We ran DFT (LDA) on orthorhombic antipolar ZrO2 (space group No. 61, Pbca) containing lutetium on 3.12% and tantalum on 3.12% of its cation sites (no applied stress, one SQS realization with cell contents Zr30LuTaO64) (remark: not checked against measurements) and found that its minimum pseudocubic lattice parameter is 4.986 Å, its middle pseudocubic lattice parameter is 5.031 Å and its longest cell edge in the pseudocubic setting is 5.210 Å.
When Al-doped, O-deficient tetragonal HfO2 (P42/nmc) with Al on 6.25% of cation sites and compensating vacancies on 1.56% of O sites (polar-phase (111) in-plane lattice, ε∥ = -2%, this phase in its lowest-energy epitaxial orientation, single quasirandom Hf30Al2O63 supercell) is calculated with r²SCAN+rVV10 (remark: not checked against measurements; the tetragonal cell is distorted, and is tetragonal only on average), the minimum pseudocubic lattice parameter is 5.032 Å, the middle pseudocubic lattice parameter is 5.043 Å and the longest cell edge in the pseudocubic setting is 5.165 Å.
We ran DFT (LDA) on La,Si-codoped t-HfO2 (P42/nmc) with 6.25% La and 3.12% Si on the cation sublattice and 1.56% of O sites vacant for charge compensation (no applied stress, one SQS realization with cell contents Hf29La2SiO63) (remark: not checked against measurements; the tetragonal cell is distorted, and is tetragonal only on average) and found that its minimum pseudocubic lattice parameter is 5.050 Å, its middle pseudocubic lattice parameter is 5.071 Å and its longest cell edge in the pseudocubic setting is 5.093 Å.
We ran DFT (r2SCAN) on non-polar orthorhombic (Pbcn) HfO2 with Y on 6.25% of the cation sites and F on 3.12% of the anion sites (stress-free, one quasi-random Hf30Y2O62F2 cell) (remark: not checked against measurements) and found that its minimum pseudocubic lattice parameter is 4.932 Å, its middle pseudocubic lattice parameter is 5.241 Å and its longest cell edge in the pseudocubic setting is 5.744 Å.
We ran DFT (LDA) on the antipolar Pbca polymorph of ZrO2 containing 6.25% aluminum in its cation sublattice and 3.12% fluorine in its anion sublattice (no applied stress, one SQS realization with cell contents Zr30Al2O62F2) (remark: not checked against measurements) and found that its minimum pseudocubic lattice parameter is 4.975 Å, its middle pseudocubic lattice parameter is 5.021 Å and its longest cell edge in the pseudocubic setting is 5.176 Å.
We ran r²SCAN+rVV10 on antipolar orthorhombic (Pbca) ZrO2 with Si on 6.25% of the cation sites (clamped to the polar phase's (001) plane at +2% biaxial strain, in its own lowest orientation, one quasi-random Zr30Si2O64 cell) (remark: not checked against measurements) and found that its minimum pseudocubic lattice parameter is 4.935 Å, its middle pseudocubic lattice parameter is 5.150 Å and its longest cell edge in the pseudocubic setting is 5.412 Å.
When P21/c-phase Hf0.5Zr0.5O2 with 12.5% of cation sites Al, 6.25% of cation sites Ce and 3.12% of O sites vacant to compensate charge (no applied stress, one SQS realization with cell contents Hf13Zr13Al4Ce2O62) is calculated with DFT-PBEsol (remark: not checked against measurements), the minimum pseudocubic lattice parameter is 5.097 Å, the middle pseudocubic lattice parameter is 5.141 Å and the longest cell edge in the pseudocubic setting is 5.290 Å.
We ran DFT-PBEsol on monoclinic ZrO2 (P21/c) alloyed with Sr and Mo at 3.12% and 3.12% of the metal sites, respectively (no applied stress, one SQS realization with cell contents Zr30SrMoO64) (remark: not checked against measurements) and found that its minimum pseudocubic lattice parameter is 5.138 Å, its middle pseudocubic lattice parameter is 5.224 Å and its longest cell edge in the pseudocubic setting is 5.291 Å.